Simulation summary

r2SCAN+D3(BJ) run on Sb₂BiPTe₂Se₄ in Cm, #8 (remark: doubtful: the cell and its end members may not have kept one structure) finished: alloy formation enthalpy from the Cm parent compounds SbBiTeSe₂ and SbPTeSe₂ = -7.062 meV/atom